## Ca3UN4 (I4/mmm)
GGA-PBE results
formation energy: -1.27 eV atom⁻¹

## B4Fe3GdO12 (R32)
r2SCAN+U results
formation energy: -2.49 eV atom⁻¹

## Nb3Os3TaTi (Pmma)
r²SCAN results
formation energy: -0.44 eV atom⁻¹

## BaF3Na (Pm-3m)
r²SCAN results
formation energy: -3.58 eV atom⁻¹

## GaMg2Rh3 (P-3m1)
r²SCAN results
formation energy: -0.65 eV atom⁻¹

## Cl26CuMn12 (P-1)
r2SCAN+U results
formation energy: -1.55 eV atom⁻¹

## Cr2Se3TeZn (R-3m)
GGA-PBEsol results
formation energy: -0.43 eV atom⁻¹

## FeGaMn3S6 (P3m1)
r²SCAN results
formation energy: -0.89 eV atom⁻¹

## As4Cd3Li6 (P-42m)
r²SCAN results
formation energy: -0.51 eV atom⁻¹

## BiIrSe (P-3m1)
r2SCAN+rVV10 results
formation energy: -0.01 eV atom⁻¹

## Cs2CrI6 (Fm-3m)
GGA-PBE results
formation energy: -0.86 eV atom⁻¹

## La4Mn3NiO12 (P-1)
r2SCAN+rVV10 results
formation energy: -3.00 eV atom⁻¹